DFT-LDA predicts that the (11-20) surface of TlCdInBr6 (space group P312) (10.5 Å film) (remark: doubtful: it includes the strain energy of another functional's geometry) has an E_surf of 0.24 J/m^2.
PET-MAD-S 1.6 (machine-learned potential) gives the (100) surface plane of Sn2CdTe3 (space group I4/mmm, #139) (slab thickness = 8.8 Å) an E_surf of 0.17 J/m^2.
hybrid DFT (HSE06) gives the (100) surface plane of Zn3Ag2Au6 (space group C2/m, #12) (slab thickness = 13.9 Å) (remark: doubtful: it includes the strain energy of another functional's geometry) an E_surf of 1.01 J/m^2.
DFT (PBEsol) predicts that the (100) surface plane of GaAu2BaGe (space group P4/nmm, #129) (slab thickness = 9.2 Å) has an E_surf of 0.83 J/m^2.
MACE-MPA-0 (machine-learned potential) predicts that the (100) surface of MnGa3 (space group P42/mnm) (15.4 Å film) has an E_surf of 1.25 J/m^2.
DFT-LDA predicts that the (010) surface plane of Ga2Ca3Ge4 (space group C2/m, #12) (slab thickness = 4.1 Å) (remark: doubtful: it includes the strain energy of another functional's geometry) has an E_surf of 1.02 J/m^2.
DFT (r2SCAN) predicts that the (100) surface of BaSnNb2O8 (space group C2/m) (9.0 Å film) has an E_surf of 1.66 J/m^2.
hybrid DFT (HSE06) gives the (001) surface plane of GaNb (space group I41/amd, #141) (slab thickness = 19.7 Å) (remark: doubtful: it includes the strain energy of another functional's geometry) an E_surf of 2.39 J/m^2.
r2SCAN+rVV10 predicts that the (100) surface plane of AlNiScN (space group P4/nmm, #129) (slab thickness = 9.9 Å) has an E_surf of 1.89 J/m^2.
HSE12s predicts that the (11-20) surface plane of PdCo (space group P-6m2, #187) (slab thickness = 5.3 Å) (remark: doubtful: it includes the strain energy of another functional's geometry) has an E_surf of 1.24 J/m^2.
DFT (r2SCAN) predicts that the (010) surface plane of AuY6Se5 (space group C2/m, #12) (slab thickness = 6.1 Å) (remark: doubtful: it includes the strain energy of another functional's geometry) has an E_surf of 0.98 J/m^2.
DFT (PBEsol) gives the (100) surface of Cu3SbTe4 (space group I-42m) (6.0 Å film) an E_surf of 0.45 J/m^2.
r2SCAN+D3(BJ) gives the (001) surface plane of PtPS (space group P213, #198) (slab thickness = 11.6 Å) an E_surf of 0.58 J/m^2.
hybrid DFT (HSE06) gives the (11-20) surface plane of ordered Mg0.2Cd0.8Te (space group R3m, #160) (slab thickness = 9.2 Å) an E_surf of 0.25 J/m^2.
vdW-DF3-opt2 predicts that the (11-20) surface of Cd5S2Se3 (space group R3m) (4.2 Å film) (remark: doubtful: it includes the strain energy of another functional's geometry) has an E_surf of 0.38 J/m^2.
DFT (r2SCAN) predicts that the (101) surface plane of ZnTi5Sb2 (space group I4/mcm, #140) (slab thickness = 6.9 Å) has an E_surf of 1.66 J/m^2.